First-principles data

Task: estimate the DFT (PBEsol) result for the band of the torsion of OH bonded to Si (2 modes per cell) at the reacting site after the step O-H* + Hf(OMe)4 → O-Hf(OMe)3* + MeOH on hydroxylated α-cristobalite SiO2(101) (single silanols, 4.9 OH/nm²) (A_cell = 1.6 nm²) (remark: not checked against measurements; the product may have lower forms).
Answer: IR intensity per cell with the field normal to the surface 21 km/mol